First-principles data

We ran PET-OMat-S (machine-learned potential) on Ge2BiSbTe5 (space group Cm) (remark: doubtful: the cell and its end members may not have kept one structure) and found that its formation energy referenced to the Cm phases of Ge2Bi2Te5 and Ge2Sb2Te5 is 1.327 meV per atom.